## LaCuGeN in P4/nmm, No. 129
DFT-r2SCAN results
plasma energy ħω_p: 4.25 eV
RMS Fermi velocity: 7.43 ×10⁵ m/s
interconnect figure of merit ρλ: 21.7 ×10⁻¹⁶ Ω m²
smallest principal plasma frequency: 2.09 eV
maximum plasma energy ħω_p: 4.99 eV
ρλ along the most favorable axis: 16.5 ×10⁻¹⁶ Ω m²